{"formula": "WCl5 adsorbed on the silicon-terminated (112) face of tetragonal WSi2 already covered with 7.2 hydrogen atoms per square nanometer", "case": "slab cell with a surface area of 1.24 nm²", "xc": "rev-vdW-DF2", "remark": "the layer rearranges into a higher form than its reference, and a lower one may exist", "closest W(ads)–Si(surf) contact [Å]": 2.68, "closest Cl(ads)–Si(surf) contact [Å]": 2.23, "d_max(W-Cl) within the adsorbate [Å]": 2.49}